Simulation summary

Ba2TmNbO6 in Fm-3m, Ba on Tm's site by r2SCAN with HSE06 band edges (remark: further charges may be stable; 4f levels left out) → transition level above valence band (+1/-1) 1.24 eV, transition level below conduction band (+1/-1) 3.26 eV